Calculations on (111)-oriented polar orthorhombic Hf0.5Zr0.5O2 (space group Pca2_1) between short-circuited (0001)-oriented ruthenium electrodes (6 cation planes thick, ordered alloy, hcp Ru strained to fit the film, abrupt single-domain model, polarization counted from cubic fluorite, with Al in place of all the outermost cations and 1/2 O removed for each outermost cation at its top interface, polarized away from the top interface) with r2SCAN+rVV10 (remark: not checked against measurements) yield a top-interface n-type SBH change from its stoichiometric value of 0.13 eV.